Simulation summary

Sr3NbAl2O9 [P-3m1], neutral Sr antisite on the Al site, supercell size: 45 atoms, reference: pure elements / r2SCAN-L (remark: doubtful: it includes the strain energy of another functional's geometry) / E_f 7.77 eV
Ti4C2SnPb [P2/m] / HSE06 / vL (polycrystal) 5.498 km/s / speed of sound (shear waves, polycrystal) 2.965 km/s / Debye temperature from elastic wave velocities 398.0 K
Ru2RhAl3 [P4/mmm] / LDA (remark: doubtful: it includes the strain energy of another functional's geometry) / heat of formation -0.81 eV atom⁻¹
cesium copper tribromide [C2221], substitutional Ag on the Cu site, 1 out of 8 / r2SCAN+D4 (remark: doubtful: it includes the strain energy of another functional's geometry) / substitutional energy 0.09 eV
MoSiGe [P3212] / PBEsol (remark: doubtful: the gap is so narrow that the bands may be crossed or inverted) / calculated energy band gap 0.02 eV
Sc3SnO [P4/mbm], (100) surface, 9.2 Å film / optB86b-vdW / average DOS within approximately ±0.2 eV of the Fermi level 1.246 states/eV per atom
Ti3Pt2NiGe3 [Imm2] / HSE06 / cell volume per atom 16.5 Å³/atom
EuPdGe3 [I4mm] / r2SCAN / cell volume per atom 20.1 Å³/atom
Cs4AsP5 [Cm] / PBEsol+D3(BJ) / heat of formation -0.56 eV atom⁻¹
CoCu4Al5 (010) surface [C2/m], slab thickness = 6.0 Å / HSE06 (remark: doubtful: it includes the strain energy of another functional's geometry) / specific surface energy 1.57 J/m2
Bi2S2Te [R-3m], two-dimensional structure, thickness of 3 layers / MACE-MPA-0+D3(BJ) (machine-learned potential) / cleavage energy 0.29 J/m2
InGa2AlP4 (11-20) surface [P3m1], slab thickness = 3.9 Å / HSE06 / calculated energy band gap 2.76 eV
Hf3Se4 [C2/m] / PET-OMat-S (machine-learned potential) / Hill-averaged shear modulus GH 29.92 GPa / E_Hill 78.98 GPa / polycrystalline Poisson's ratio ν (Hill average) 0.320 / vL (polycrystal) 3.521 km/s / speed of sound (shear waves, polycrystal) 1.812 km/s / Debye temperature from elastic wave velocities 215.1 K
Pb3SnSeTe3 [R3m], I substituting for Te (site 1 of 3), 1 in 12 / r2SCAN / a 4.559 Å / unit-cell parameter c 44.20 Å / ⟨dNN⟩ (dopant site, 6-fold coordination) 3.399 Å / relative change in volume per atom 0.953 %
LiSnS2 [R-3m] / optPBE-vdW / average DOS within approximately ±0.2 eV of the Fermi level 0.369 states/eV per atom / Fermi velocity averaged over the Fermi surface 4.813 10⁵ m/s
Ta8Nb5 (100) surface [P-1], slab thickness = 15.7 Å / HSE03 / calculated energy band gap 0.00 eV